## orthorhombic RhHf (No. 63)
PBEsol+DMFT results
largest persistent d-electron local moment in the paramagnet: 0.000 Bohr magnetons
largest instantaneous d-shell magnetic moment: 1.211 Bohr magnetons
m*/m_band: 1.028